Computed values

At the optB88-vdW level, neutral V_{Te} in copper ditelluride (CuTe2) in Pa-3, No. 205 (periodic cell with 24 atoms) shows a near-Fermi-level density of states (DOS, window half-width ≈ 0.4 eV) of 0.598 states/eV per atom. At the DFT-r2SCAN level, Ag_{Pt} in Al2PtCo in P4/mmm, No. 123 (substitution level 1/8) shows a near-Fermi-level density of states (DOS, window half-width ≈ 0.4 eV) of 0.268 states/eV per atom, a degree of spin polarisation around EF of 18.34 %, a net μ_spin per cell of 7.189 Bohr magnetons and a maximum atom-resolved spin moment of 1.087 Bohr magnetons. According to revPBE, CuBe2 in Fd-3m, No. 227 has a near-Fermi-level density of states (DOS, window half-width ≈ 0.4 eV) of 0.189 states/eV per atom. According to DFT-PBEsol, Al_{Si} in PtVSi in F-43m, No. 216 (25% Al substitution) has a near-Fermi-level density of states (DOS, window half-width ≈ 0.4 eV) of 0.743 states/eV per atom, a degree of spin polarisation around EF of 75.66 %, a net μ_spin per cell of 2.931 Bohr magnetons and a maximum atom-resolved spin moment of 0.783 Bohr magnetons. According to DFT-PBE, Zn substituting for B (next to 3 As and 1 Sb) in GaB2AsSb2 in P3m1 (1 in 8) has a near-Fermi-level density of states (DOS, window half-width ≈ 0.4 eV) of 0.100 states/eV per atom. According to DFT-PBEsol, Co substituting for Ti in NaTiO2 in R3m (1 in 7) has a near-Fermi-level density of states (DOS, window half-width ≈ 0.4 eV) of 0.384 states/eV per atom, a degree of spin polarisation around EF of 20.55 %, a net μ_spin per cell of 5.771 Bohr magnetons and a maximum atom-resolved spin moment of 2.012 Bohr magnetons. At the DFT-r2SCAN level, Ba_{Cs} in Hg2Cs in Fd-3m, No. 227 (substitution level 1/8) (remark: doubtful) shows a near-Fermi-level density of states (DOS, window half-width ≈ 0.4 eV) of 0.716 states/eV per atom. At the DFT-PBE level, Hg_{Al} in Cr3Si-type AlMo3 (substitution level 1/8) shows a near-Fermi-level density of states (DOS, window half-width ≈ 0.4 eV) of 0.446 states/eV per atom. At the DFT-PBE level, In2NAs in R3m, No. 160 (ε_biaxial = -2%, strain plane (0001) in the ordered-cell basis) shows a near-Fermi-level density of states (DOS, window half-width ≈ 0.4 eV) of 0.210 states/eV per atom. At the DFT (LDA) level, In_{Sn} in SnCoTh in P-62m, No. 189 (substitution level 1/9) shows a near-Fermi-level density of states (DOS, window half-width ≈ 0.4 eV) of 0.548 states/eV per atom. At the DFT-PBEsol level, Hf substituting for Lu in LuN in I4/mmm (under -0.8% of biaxial strain in the (001) plane, 12.5% Hf) shows a near-Fermi-level density of states (DOS, window half-width ≈ 0.4 eV) of 0.090 states/eV per atom. At the DFT-r2SCAN level, Ga4In2AsSb5 in Pm, No. 6 shows a near-Fermi-level density of states (DOS, window half-width ≈ 0.4 eV) of 0.048 states/eV per atom. According to r2SCAN+SOC, Mo substituting for Nb (site 2 of 3) in TaNb3C3 in R3m (under +1.5% of biaxial strain in the (0001) plane (on the ordered crystal's own axes), 1 in 12) has a near-Fermi-level density of states (DOS, window half-width ≈ 0.4 eV) of 0.338 states/eV per atom. At the DFT-r2SCAN level, Ge_{As} in CuPt-ordered GaAs0.5Sb0.5 (substitution level 1/7) shows a near-Fermi-level density of states (DOS, window half-width ≈ 0.4 eV) of 0.126 states/eV per atom. At the DFT-PBEsol level, MoCrN2 in Pmm2, No. 25 shows a near-Fermi-level density of states (DOS, window half-width ≈ 0.4 eV) of 0.631 states/eV per atom. At the DFT-PBEsol level, O substituting for N (next to 4 Hf and 2 Zr) in HfZrN in Cmmm (1 in 8) shows a near-Fermi-level density of states (DOS, window half-width ≈ 0.4 eV) of 0.462 states/eV per atom. According to DFT-r2SCAN, W4Ta2C5N in Cm, No. 8 has a near-Fermi-level density of states (DOS, window half-width ≈ 0.4 eV) of 0.319 states/eV per atom and a TaW2N3–TaW2C3 mixing energy (Amm2 endmembers as reference) of -62.99 meV per atom. According to optB88-vdW, Sn_{Ti} (site 1 of 2) in HfTi2CN2 in Imm2, No. 44 (substitution level 1/10) has a near-Fermi-level density of states (DOS, window half-width ≈ 0.4 eV) of 0.344 states/eV per atom. At the DFT (LDA) level, a neutral Mo-on-Al antisite (next to 8 Al, 1 Mo and 3 Ti) in TiMoAl6 in C2/m (24-atom cell) shows a near-Fermi-level density of states (DOS, window half-width ≈ 0.4 eV) of 0.467 states/eV per atom. According to DFT (LDA), Mn_{Co} in NiCoSi4 in P4/mmm, No. 123 (substitution level 1/4) has a near-Fermi-level density of states (DOS, window half-width ≈ 0.4 eV) of 0.298 states/eV per atom. At the LAK level, MoSi3C4 in P3m1, No. 156 shows a near-Fermi-level density of states (DOS, window half-width ≈ 0.4 eV) of 0.210 states/eV per atom. According to GFN1-xTB (tight binding), Ge3Si2C3 in P3m1, No. 156 has a near-Fermi-level density of states (DOS, window half-width ≈ 0.4 eV) of 0.130 states/eV per atom. According to PBE+D3(BJ), ReMo4S10 in Cm, No. 8 (remark: doubtful) has a near-Fermi-level density of states (DOS, window half-width ≈ 0.4 eV) of 0.286 states/eV per atom. At the DFT-PBEsol level, Ge_{Al} in GaAlW2B2 in C2, No. 5 (substitution level 1/5) shows a near-Fermi-level density of states (DOS, window half-width ≈ 0.4 eV) of 0.219 states/eV per atom. At the DFT-PBEsol level, Mn_{Mo} in ordered W0.5Mo0.5Pt in Pmm2, No. 25 (substitution level 1/8) shows a near-Fermi-level density of states (DOS, window half-width ≈ 0.4 eV) of 0.662 states/eV per atom, a degree of spin polarisation around EF of 4.10 %, a net μ_spin per cell of 3.095 Bohr magnetons and a maximum atom-resolved spin moment of 2.962 Bohr magnetons. At the DFT-r2SCAN level, VTa2B6 in R-3m, No. 166 (remark: doubtful) shows a near-Fermi-level density of states (DOS, window half-width ≈ 0.4 eV) of 0.374 states/eV per atom. At the DFT-PBE level, neutral V_{Zr} in zirconium nitride (ZrN) in I4/mmm, No. 139 (+3% biaxial strain in the (001) plane, 32-atom supercell) shows a near-Fermi-level density of states (DOS, window half-width ≈ 0.4 eV) of 0.343 states/eV per atom. At the DFT (LDA) level, Ti4PdPtNi2Si4 in Pm shows a near-Fermi-level density of states (DOS, window half-width ≈ 0.4 eV) of 0.514 states/eV per atom. According to revPBE, a sheet of MoTe2 has a near-Fermi-level density of states (DOS, window half-width ≈ 0.4 eV) of 0.289 states/eV per atom. At the DFT (LDA) level, P substituting for Se (site 1 of 2) in Ti2SSe2Te in P-3m1 (25% P) (remark: doubtful) shows a near-Fermi-level density of states (DOS, window half-width ≈ 0.4 eV) of 0.666 states/eV per atom. According to DFT-PBEsol, As substituting for Ge (site 1 of 5) in Mo4Ge5Si3 in Pm (20% As) has a near-Fermi-level density of states (DOS, window half-width ≈ 0.4 eV) of 0.221 states/eV per atom. According to RPBE, ordered Si2.5Sn0.5C2 in P1, No. 1 has a near-Fermi-level density of states (DOS, window half-width ≈ 0.4 eV) of 0.089 states/eV per atom.